Simulation summary

Calculations on the reaction Si-Si + NH3 → Si-NH2 + H-Si of one molecule with one Si-Si bond in hydrogenated amorphous silicon-carbon alloy (a-SiC:H) with 42 at.% H (model composition Si40C44H60) (for one 2.21 Å bond taken as typical, with Si (coordinated to 3 C and 1 Si, at 88°, 100° and 115° to the bond) displaced from the attacked Si (coordinated to 1 H, 2 C and 1 Si)) with r2SCAN+rVV10 (remark: barely checked against measurements; the glass is a bond-switching model; other bonds change too; probably about 0.2 eV too low, to judge by coupled cluster on molecules; the attacked bond doesn't fully break) yield a transition-state energy relative to the gas-phase molecule and pristine glass of 2.88 eV and an activation energy relative to the molecule's lowest-energy state next to the bond of 2.97 eV.
With rev-vdW-DF2 on r2SCAN+rVV10 geometries, we obtain for the reaction Al-O + NH3 → Al-NH2 + H-O of one molecule with one Al-O bond in HfAl2O5 (amorphous) (scission of a representative 1.82 Å bond, with 5 O around the attacked aluminum and 3 Al around the leaving oxygen, whose other bonds lie 98° and 132° from it) (remark: barely checked against measurements; a learned potential made the glass; other bonds change too; probably about 0.2 eV too low, to judge by coupled cluster on molecules; the search is unsure in glasses with a metal; the attacked bond doesn't fully break) a transition-state energy relative to the gas-phase molecule and pristine glass of 3.14 eV.
With HSE06-D3(BJ)//r2SCAN+rVV10, we obtain for the reaction Mo(CO)6 → Mo(CO)5* + CO at a full inhibitor layer of ethanol (bound by EtOH + OH* → C2H5O* + H2O; 5.4 per nm²), less one molecule per cell, on a-Al2O3 (7.2 OH/nm²) (simulation cell cross-section 1.11 nm²) (remark: not checked against measurements; an unconfirmed saddle; one patch of a glass that a learned potential made; the slab has a lower form) an E_TS relative to the separated reactants of 2.60 eV and an E_TS − E_IS, with the adsorbed state as initial state (IS) of 3.40 eV.
With PBE0-D3(BJ) on r2SCAN+rVV10 geometries, we obtain for the reaction Si-H + H2O → Si-OH + H2 of one molecule with one Si-H bond in amorphous SiCN:H dielectric whose H atomic fraction is 21% (represented by Si46N32C26H28) (attack at Si bearing 1 H, 1 N and 2 C, leaving H attached to 1 Si, at one 1.49 Å bond selected for a low-energy TS) (remark: barely checked against measurements; the glass is a bond-switching model; other bonds change too; this glass's gap and easiest reactions may be those of defects; probably about 0.2 eV too low, to judge by coupled cluster on molecules) a transition-state energy relative to the gas-phase molecule and pristine glass of 0.93 eV and an activation energy relative to the molecule's lowest-energy state next to the bond of 1.75 eV.
With optB88-vdW//r2SCAN+rVV10, we obtain for the reaction Hf(NMe2)4 → C8H23HfN4* + H* (by C-H scission; Hf(NMe2)4 = tetrakis(dimethylamido)hafnium) at a full inhibitor layer of benzotriazole (bound by benzotriazole → C6H4N3* + ½ H2; 4.7 per nm²) on bare Cu(111) slab (simulation cell cross-section 1.48 nm²) (remark: not checked against measurements; a surface atom is drawn up, over an unknown barrier; from a constrained structure, not a true saddle) an E_TS relative to the separated reactants of 2.66 eV and an E_TS − E_IS, with the adsorbed state as initial state (IS) of 3.54 eV.
With optB88-vdW//r2SCAN+rVV10, we obtain for the reaction O-H* + HfCp(NMe2)3 → O-Hf(C5H5)(NMe2)2* + HNMe2 (HfCp(NMe2)3 = (cyclopentadienyl)tris(dimethylamido)hafnium) at a full inhibitor layer of butylamine (bound by BuNH2 + OH* → C4H10N* + H2O; 4.2 per nm²) on a-HfO2 (6.7 OH/nm²) (simulation cell cross-section 1.19 nm²) (remark: not checked against measurements; a higher saddle may lie on the way; from a constrained structure, not a true saddle; one patch of a glass that a learned potential made; the true top may be higher) an E_TS relative to the separated reactants of 2.03 eV, an E_TS − E_IS, with the adsorbed state as initial state (IS) of 3.15 eV and a change in transition-state energy on inhibition, inhibited minus uninhibited, most favourable site on each surface of 3.76 eV.
With r2SCAN+rVV10, we obtain for the reaction Ru(dmbd)(CO)3 → Ru(dmbd)(CO)2* + CO* (Ru(dmbd)(CO)3 = tricarbonyl(2,3-dimethylbutadiene)ruthenium) at a full inhibitor layer of butylphosphonic acid (bound by BuPO3H2 → PC4H10O3* + ½ H2; 5.7 per nm²), less one molecule per cell, on bare Ru(0001) slab (simulation cell cross-section 1.57 nm²) (remark: not checked against measurements; the reference layer relaxed to a lower form; the top may be a constrained point on the way into the layer) an E_TS relative to the separated reactants of 2.49 eV.
Calculations on the reaction N-H* + Ru(tmm)(CO)3 → N-Ru(CO)3(tmm·H)* (Ru(tmm)(CO)3 = tricarbonyl(trimethylenemethane)ruthenium) at a full inhibitor layer of methanesulfonic acid (bound by MeSO3H + NH2* → CH3SO3* + NH3; 3.4 per nm²), less one molecule per cell, on a-Si3N4 with an areal density of 4.3 per nm² for NH2 and 4.3 per nm² for NH (simulation cell cross-section 1.16 nm²) with optB88-vdW//r2SCAN+rVV10 (remark: not checked against measurements; its edge-sharing tetrahedra may be unusually reactive; one patch of a glass that a learned potential made; the slab has a lower form) yield an E_TS relative to the separated reactants of 1.11 eV, an E_TS − E_IS, with the adsorbed state as initial state (IS) of 1.95 eV, a change in transition-state energy on inhibition, inhibited minus uninhibited, most favourable site on each surface of 0.97 eV and a ΔE, separated reactants → adsorbed products of 0.57 eV.
With optB88-vdW//r2SCAN+rVV10, we obtain for the reaction O-[C3H9Si]* + Ru(EtCp)2 → O-Ru(EtCp)* + [C3H9Si]EtCp (Ru(EtCp)2 = bis(ethylcyclopentadienyl)ruthenium) at a full inhibitor layer of (dimethylamino)trimethylsilane (bound by SiMe3(NMe2) + H* → SiC3H9* + C2H7N; 3.4 per nm²) on a-InGaZnO4 (6.9 OH/nm²) (simulation cell cross-section 1.16 nm²) (remark: not checked against measurements; from a constrained structure, not a true saddle; one patch of a glass that a learned potential made; the slab has a lower form) an E_TS relative to the separated reactants of 5.18 eV.
With PBE0-D3(BJ) on r2SCAN+rVV10 geometries, we obtain for the reaction Si-C + NH3 → Si-NH2 + H-C of one molecule with one Si-C bond in amorphous SiOCN with 11% H (modelled as Si40O40N18C10H14) (at one 1.88 Å bond picked as typical, with the attacked Si bonded to 2 O, 1 N and 1 C, and the leaving C to 2 H and 2 Si at angles of 106°, 106° and 129° to the bond) (remark: barely checked against measurements; the glass is a bond-switching model; probably about 0.2 eV too low, to judge by coupled cluster on molecules) a transition-state energy relative to the gas-phase molecule and pristine glass of 2.14 eV and an activation energy relative to the molecule's lowest-energy state next to the bond of 2.15 eV.
With rev-vdW-DF2//r2SCAN+rVV10, we obtain for the reaction O-H* + Ru(cymene)(chd) → O-Ru(chd)(cymene·H)* (Ru(cymene)(chd) = (1,3-cyclohexadiene)(p-cymene)ruthenium) at a full inhibitor layer of acetic acid (bound by AcOH + OH* → C2H3O2* + H2O; 0.7 per nm²) on methylated a-SiO2 representing SiOCH, with surface densities of 2.8 nm⁻² for Si-CH3 and 1.4 nm⁻² for OH (simulation cell cross-section 1.45 nm²) (remark: not checked against measurements; an unconfirmed saddle; one patch of a glass that a learned potential made; the slab may have a lower form) an E_TS relative to the separated reactants of 1.40 eV, an E_TS − E_IS, with the adsorbed state as initial state (IS) of 2.09 eV and a change in transition-state energy on inhibition, inhibited minus uninhibited, most favourable site on each surface of 0.63 eV.
With rev-vdW-DF2 on r2SCAN+rVV10 geometries, we obtain for the reaction Si-C + H2S → Si-SH + H-C of one molecule with one Si-C bond in hydrogenated amorphous silicon carbonitride (SiCN:H) with 39% H (modelled as Si36N22C28H54) (at one 1.9 Å bond picked as typical, with the attacked Si bonded to 1 N and 3 C, and the leaving C to 1 H and 3 Si at angles of 104°, 110° and 121° to the bond) (remark: barely checked against measurements; the glass is a bond-switching model; probably about 0.2 eV too low, to judge by coupled cluster on molecules) a transition-state energy relative to the gas-phase molecule and pristine glass of 2.78 eV and an activation energy relative to the molecule's lowest-energy state next to the bond of 1.90 eV.
With rev-vdW-DF2//r2SCAN+rVV10, we obtain for the reaction aniline → NHPh* + H* (by N-H scission) on hydroxylated wurtzite ZnO(0001) (5.6 bridging OH/nm²) (simulation cell cross-section 1.08 nm²) (remark: r2SCAN+rVV10 missed its lab check on barriers; the polar slab has an unscreened field) an E_TS relative to the separated reactants of -1.01 eV.
Calculations on the reaction O-H* + MoOCl4 → O-MoOCl3* + HCl on amorphous Ta2O5 with 4.7 OH per nm² (1.27 nm² cell) with rev-vdW-DF2//r2SCAN+rVV10 (remark: r2SCAN+rVV10 missed its lab check on barriers; a lower path may exist; a proton moves first, over the path's highest saddle; one patch of a glass that a learned potential made; other bonds change too; the slab has a lower form) yield a transition-state energy (relative to the separated reactants, after a proton's move) of -1.23 eV.
With optB88-vdW//r2SCAN+rVV10, we obtain for the reaction HfCl4 → HfCl3* + Cl* at a full inhibitor layer of butanal (bound by butanal → C4H7O* + ½ H2; 4.0 per nm²), less one molecule per cell, on bare W(110) (1.48 nm² cell) (remark: not checked against measurements) an E_TS relative to the separated reactants of -1.99 eV, an E_TS − E_IS, with the adsorbed state as initial state (IS) of 0.08 eV, a change in transition-state energy on inhibition, inhibited minus uninhibited, most favourable site on each surface of 0.45 eV and a ΔE, separated reactants → adsorbed products of -2.29 eV.
Calculations on the reaction Si-CH3 + H2 → Si-H + CH4 of one molecule with one Si-CH3 bond in OSG (SiCOH) with two methyl groups per three Si atoms (modeled as Si27C18O45H54) (at a typical Si–C linkage of 1.83 Å, target Si bonded to 3 O and 1 C, leaving C to 3 H and 1 Si, with Si–C–X angles of 109°, 111° and 112°) with rev-vdW-DF2 on r2SCAN+rVV10 geometries (remark: barely checked against measurements; the glass is a bond-switching model; other bonds change too; probably about 0.2 eV too low, to judge by coupled cluster on molecules) yield a transition-state energy relative to the gas-phase molecule and pristine glass of 2.93 eV and an activation energy relative to the molecule's lowest-energy state next to the bond of 2.98 eV.
With rev-vdW-DF2//r2SCAN+rVV10, we obtain for the reaction O-H* + HfCl4 → O-HfCl3* + HCl at a full inhibitor layer of aniline (bound by aniline + OH* → C6H6N* + H2O; 2.7 per nm²), less one molecule per cell, on Mo native oxide, modeled as a-MoO3 with 4.1 OH/nm² (simulation cell cross-section 1.46 nm²) (remark: not checked against measurements; from a constrained structure, not a true saddle; one patch of a glass that a learned potential made) an E_TS relative to the separated reactants of -0.64 eV, an E_TS − E_IS, with the adsorbed state as initial state (IS) of 0.50 eV and a change in transition-state energy on inhibition, inhibited minus uninhibited, most favourable site on each surface of -0.15 eV.
Calculations on the reaction P-O + H2O → P-OH + H-O of one molecule with one P-O bond in Si32P4O74 model of phosphosilicate glass with one phosphorus atom per eight silicon atoms (at one 1.58 Å bond picked for a low transition state and for a low product, with the attacked P bonded to 4 O, and the leaving O to 1 P and 1 Si at an angle of 147° to the bond) with r2SCAN on r2SCAN+rVV10 geometries (remark: barely checked against measurements; the glass is a bond-switching model; probably about 0.2 eV too low, to judge by coupled cluster on molecules; the highest of 2 saddles; the H passes by way of another atom; a higher saddle may lie on the way) yield a transition-state energy relative to the gas-phase molecule and pristine glass of 0.90 eV and an activation energy relative to the molecule's lowest-energy state next to the bond of 1.28 eV.
Calculations on the reaction SiH2(g) + H* → SiH3* (insertion in a surface bond) at a surface Si atom at a step's edge on vicinal 4H-SiC(000-1) surface with bilayer steps and H termination (periodic surface cell, 2.62 nm²) with RPBE//r2SCAN+rVV10 (remark: not checked against measurements; a structure isn't fully relaxed) yield an E_TS relative to separated reactants of -0.40 eV.
With rev-vdW-DF2//r2SCAN+rVV10, we obtain for the reaction Ru(tmm)(CO)3 → C7H5O3Ru* + H* (by C-H scission; Ru(tmm)(CO)3 = tricarbonyl(trimethylenemethane)ruthenium) at a full inhibitor layer of ethanol (bound by EtOH → C2H5O* + ½ H2; 5.9 per nm²) on bare Mo(110) slab (simulation cell cross-section 1.54 nm²) (remark: not checked against measurements; an unconfirmed saddle; the inhibitors move aside, over an unknown barrier) an E_TS relative to the separated reactants of 0.49 eV, an E_TS − E_IS, with the adsorbed state as initial state (IS) of 0.84 eV and a change in transition-state energy on inhibition, inhibited minus uninhibited, most favourable site on each surface of 5.09 eV.
With rev-vdW-DF2 on r2SCAN+rVV10 geometries, we obtain for the reaction Si-O + HF → Si-F + H-O of one molecule with one Si-O bond in Al2SiO5 (amorphous) (attack at Si with 4 O nearest neighbors, breaking a typical 1.7 Å bond to O, which has 2 Si and 1 Al neighbors and bond angles of 92° and 139° with that bond) (remark: barely checked against measurements; a learned potential made the glass; other bonds change too; probably about 0.2 eV too low, to judge by coupled cluster on molecules; the search is unsure in glasses with a metal; includes a lasting rearrangement of the glass) a transition-state energy relative to the gas-phase molecule and pristine glass of 1.04 eV.
Calculations on the reaction [C5H5N]H* + HfCl4 → [C5H5N]HfCl3* + HCl at a full inhibitor layer of pyridine (bound by pyridine + H* → C5H6N*; 1.4 per nm²), less one molecule per cell, on amorphous TiO2 with 4.1 OH per nm² (1.46 nm² cell) with HSE06-D3(BJ)//r2SCAN+rVV10 (remark: not checked against measurements; one patch of a glass that a learned potential made) yield an E_TS relative to the separated reactants of 0.38 eV, an E_TS − E_IS, with the adsorbed state as initial state (IS) of 3.05 eV and a ΔE_rxn (separated reactants → separated products) of -0.36 eV.